Simulation summary

With DFT-r2SCAN, we obtain for Ru diffusion along the coincidence interface of Rh(111) with Si-terminated 3C-SiC(111) (matched at 4:3 surface cells, rotated by 30°, SiC strained by 0.7% and 0.7%) (remark: this method missed its lab check; an idealized interface) an energy difference between substitutional Ru and the most stable state of Ru there of 0.00 eV and a ΔE(Ru_Rh–V_Rh) vs. the lowest-energy Ru configuration there of 1.45 eV.